Computed values

Q: What does DFT-r2SCAN give for cubic Mg2Ge3O8 in P4332, no. 212?
A: The high-frequency dielectric constant ε∞ (r2SCAN) is 3.23.

Task: estimate the DFT-HSE06 result for monoclinic Sb4O(NO3)(PO4)3 in Cm, no. 8.
Answer: calculated smallest valence-to-conduction band separation at the same k-point 4.00 eV

Q: What does DFT-r2SCAN give for orthorhombic Sc3Cu4Si4 in Immm, no. 71?
A: The average volume per atom is 14.9 Å³/atom.

Q: What does the study of a defect (r2SCAN, along one configuration coordinate) give for a substitutional Ca impurity at the La site in rhombohedral Ba3La4O9 in R3, no. 146?
A: The defect Huang-Rhys factor S is 47.0 and the RT width of the acceptor PL band is 0.756 eV.

Task: estimate the DFT-HSE06 result for a neutral Se-site vacancy in orthorhombic Cd2ZnSe3 in Imm2, no. 44 (Se-rich).
Answer: energy of formation 3.05 eV

Q: What does DFT-HSE06 give for rhombohedral PbNiF6 in R-3, no. 148?
A: The formation energy per atom is -2.15 eV/atom.

Task: estimate the DFT-r2SCAN result for monoclinic SrCa3Cu in P21/m, no. 11.
Answer: shear modulus 7 GPa and modulus of elasticity in tension 18 GPa

Q: What does DFT-r2SCAN give for CuAl2-type FeGe2?
A: The crystallographic density Dx is 7.77 g/cc, the ΔE vs. competing phases is 127 meV atom⁻¹, the cohesion energy is 4.04 eV/atom and the DOS at EF is 0.15 per eV per atom.
As measured, FeGe2 (I4/mcm) has a density of 7.7 g/cm³ (tetragonal).

Task: estimate the RPA, on RPBE's structures result for the (02-21) surface of Ho2Ni3Ir in R-3m.
Answer: CO adsorption energy E_ads calculated within the random-phase approximation (RPA) -2.01 eV

Task: estimate the DFT-r2SCAN result for monoclinic Hf4Zn2O in C2/m, no. 12.
Answer: bulk modulus B0 148 GPa

Task: estimate the DFT-HSE06 result for tetragonal NaCaBN2 in I-4m2, no. 119.
Answer: calculated smallest valence-to-conduction band separation at the same k-point 3.27 eV

Task: estimate the derived from HSE06, and from the study of doping limits (r2SCAN+rVV10, against HSE06's band edges) result for wurtz-stannite Ag2CdSiS4.
Answer: energy difference between the n-type and p-type doping limits 1.07 eV